Calculated properties

r2SCAN molecular dynamics gives a recoiling Si atom in Si (Fd-3m) (bonded to 4 Si, 144-atom cell at 0 K, kicked along [0.29 0 -1], 44° from pointing at a bonded neighbour, on a line that passes 1.4 Å from the Si atom 4.3 Å ahead) (remark: not checked against measurements; may depend on the cell's size, as an interstitial ended nearer an image of its vacancy; may be too low, as the damage wasn't relaxed; from the kinematics of one head-on collision with a free atom) a minimum H ion energy to give the threshold recoil (for any lasting damage) of 177 eV, a minimum He ion energy to give the threshold recoil (for any lasting damage) of 54.3 eV, a minimum B ion energy to give the threshold recoil (for any lasting damage) of 29.5 eV, a minimum F ion energy to give the threshold recoil (for any lasting damage) of 24.6 eV, a minimum Ar ion energy to give the threshold recoil (for any lasting damage) of 24.4 eV and a minimum As ion energy to give the threshold recoil (for any lasting damage) of 29.9 eV.